First-principles data

r²SCAN on r²SCAN+rVV10 geometries predicts that a surface Ru atom (bonded to 3 H and 9 Ru, and to C of the adsorbate; level with the adsorbate-free surface's top heavy atom) beside intact adsorbed 3-hexyne on H_fcc/Ru(0001) at θ_H = 1 (0.99 nm⁻² coverage) (remark: at best metastable, as a reacted form is lower; a bond of the surface opens) has a ground-state Bader charge of Ru of 0.17 e and a Bader atomic charge q(Ru) in the core-hole final state, hole charge counted of -0.14 e.